Computed values

| compound | system | theory | remark | initial-state O 1s binding energy relative to the average for oxygen in the defect-free film [eV] | initial-state O 1s core-level shift (CLS) from the same atom's binding energy in the pristine structure [eV] |
|---|---|---|---|---|---|
| amorphous InGaZnO4 | O atom (bonded to 4 In; 3.27 Å from the defect) at an O vacancy holding one H (charge +1; as H on metal; the missing O was bonded to 1 In, 1 Ga and 2 Zn; nearest metals Ga at 1.9 Å, In at 2.3 Å, Zn at 2.6 Å, Zn at 3.1 Å and In at 3.6 Å) | r2SCAN meta-GGA | not checked against measurements; a learned potential made the glass; includes a lasting rearrangement of the glass; without the cell's charged background, about 0.2 eV higher per unit of positive charge; with the core hole its sign may differ | 0.45 | 0.04 |